First-principles data

RbAgSe (P63/mmc) by r2SCAN meta-GGA -> atomic volume 29.7 Å^3/atom
FeLaSi3 (I4mm) by HSE12s -> atomic volume 16.6 Å^3/atom